With a hydrogen-like model (on r2SCAN+rVV10's band mass), we obtain for an oxygen-for-nitrogen substitution (ON) in CdN$_{4}$Sn$_{2}$Zn (space group I-4) (remark: a hydrogen-like estimate) a depth of the impurity donor level below the bottom of the conduction band of 0.01 eV and a depth ΔE of the deepest defect level from the closer of E$_{c}$ and E$_{v}$ of 0.01 eV.